PBEsol+D3 run on Bi3SbO8 in P-1 (remark: doubtful: it includes the strain energy of another functional's geometry) finished: enthalpy of mixing ΔH_mix from the C2/c end members BiO2 and SbO2 = -97.74 meV per atom
PBEsol+D3 run on bismuth antimonate in P1 (remark: doubtful: it includes the strain energy of another functional's geometry) finished: enthalpy of mixing ΔH_mix from the C2/c end members BiO2 and SbO2 = -4.096 meV per atom